Computed values

DFT-HSE06 gives a (11-20) slab of Cr2GaN (chromium gallium nitride) in R3m (8.5 Å film) (remark: doubtful: it includes the strain energy of another functional's geometry) a specific surface energy of 1.8 J/m².
DFT (LDA) predicts that the (001) Sc4BBi2 surface in I4/mmm (7.5 Å film) (remark: doubtful: it includes the strain energy of another functional's geometry) has a specific surface energy of 0.7 J/m².
DFT-PBEsol predicts that the (110) surface of Sc3Ru2Al in P4/mmm (9.1 Å film) has a specific surface energy of 1.9 J/m².
DFT-PBEsol gives a (010) slab of Ti-Mo-Bi compound Ti4MoBi in C2/m (5.1 Å film) a specific surface energy of 2.0 J/m².